DFT results

PBE0-D3(BJ) run on gaseous AuCl(NH3) finished: Au-Cl distance (centre to ligand) = 2.224 Å, Au-N distance (centre to ligand) = 2.073 Å, intrinsic atomic orbital charge on the central Au = 0.34 e, Bader charge on the central Au = 0.27 e